First-principles data

CaZr0.25Hf0.75O3/YScO3 heterostructure, strained to CaZr0.25Hf0.75O3 (001) | a dielectric-dependent hybrid + spin-orbit coupling | VBM of CaZr0.25Hf0.75O3 relative to YScO3: -0.582 eV | calculated E_g(CaZr0.25Hf0.75O3): 6.508 eV | calculated E_g(YScO3): 6.516 eV